Within HSE, AgAlGe2As4 in I-4 is found to have a calculated minimum direct band gap of 0.59 eV and a calculated band gap in the presence of spin-orbit coupling of 0.50 eV.

Within phonons alone in r2SCAN, at 300 K, Y3GeSe2 in Immm is found to have an electron mean free path λ at room temperature (r2SCAN) of 11.6 nm.

LiZnSCl in R3m was studied in r²SCAN, where its cell volume per atom equals 20 Å^3/atom.

Within r2SCAN+rVV10, a (001)-oriented surface of BiSn2Te3 in Cmcm (remark: perhaps lowered by a distortion) is found to have an E_surf of 0.3 J m-2.

Nd2MgO3 in Immm (spin-orbit: if heavy) was studied in r2SCAN with the coupling to phonons, where its linear specific heat coefficient γ_el (r2SCAN, incl. any SOC correction) equals 1.48 mJ/(mol K²).

Within r²SCAN, Y3SiSe2 in Immm is found to have a calculated bandgap of 0.0 eV.

Within r²SCAN, Na2LiTaNb2O6 in P3m1 is found to have a compression modulus of 167 GPa.

RbBaTiTaO6 in Cmc21 was studied in r²SCAN (remark: without LO-TO splitting), where its top zone-centre optical mode equals 847 cm⁻¹.

Within r²SCAN, AlGeO2N in Cc is found to have a net spin moment of 0.0 Bohr magnetons per atom.

Rb2Sn2O3 in I213 was studied in r2SCAN+rVV10, where its modulus of rigidity equals 17 GPa and its Young's modulus E equals 43 GPa.

orthorhombic copper metagermanate was studied in r2SCAN+U+rVV10, where its compression modulus equals 66 GPa. When it is measured, the bulk modulus is 39.5 GPa (orthorhombic, hydrostatic pressure medium, high-pressure X-ray diffraction).

Within r2SCAN+rVV10, Sb3AsS6 in Pmc21 is found to have a net spin moment of 0.0 Bohr magnetons per atom.

A (010)-oriented surface of orthorhombic SrNbO3 was studied in r²SCAN, where its E_surf equals 1.3 J m-2.

A (210)-oriented surface of Si7C in P-43m was studied in r²SCAN, where its E_surf equals 1.3 J m-2.

Within Boltzmann equation in PET-MAD, on a structure that the potential relaxed and DFT didn't, NaAlSiC2 in P3m1 (temperature: 300) is found to have a wave-like tunneling fraction of κ_L at room temperature from the Boltzmann transport equation with a machine learning potential of 1.00 %, a τ_4ph⁻¹/τ_tot⁻¹ for heat-carrying phonons at room temperature (machine-learned potential, Boltzmann equation) of 8.0 %, a phonon MFP at 50% of cumulative κ_L at room temperature from the Boltzmann transport equation with an MLIP of 31.5 nm, a lattice thermal conductivity along the a axis at room temperature from the Boltzmann transport equation with a machine learning interatomic potential of 31.19 W m⁻¹ K⁻¹, a κ_lat along the b axis at room temperature from the phonon Boltzmann equation with a machine-learned potential of 31.19 W m⁻¹ K⁻¹ and a MLIP-based BTE lattice thermal conductivity along c at room temperature of 5.46 W m⁻¹ K⁻¹.

Within r2SCAN+U, AlCrMoO6 in P42nm is found to have a compression modulus of 229 GPa.

Within r2SCAN+rVV10, ordered HgSe1.5S0.5 in P21 is found to have a cell volume per atom of 26 Å^3/atom.

NdB3O6 in C2/c was studied in GGA-PBEsol, where its volumetric mass density equals 4.50 g/cc.

Within HSE, InGa4AlN6 in Pmm2 is found to have a calculated minimum direct band gap of 2.43 eV.

Within r²SCAN, a (21-30)-oriented surface of Hf5Ge3C in P63/mcm is found to have a workfunction of 4.5 eV.

GaNb4N3 in P63/mmc was studied in r²SCAN, where its cell volume per atom equals 12 Å^3/atom.

Within r2SCAN+rVV10, GaAl3Te6 in P1 is found to have a net spin moment of 0.0 Bohr magnetons per atom.

Within r²SCAN, a (3-1-21)-oriented surface of Co3Ni3CuSi14 in R3 (spin polarization neglected) is found to have an E_surf of 1.3 J m-2.

Within r²SCAN, KV4O8 in I4/m is found to have an enthalpy of formation of -2.6 eV atom⁻¹.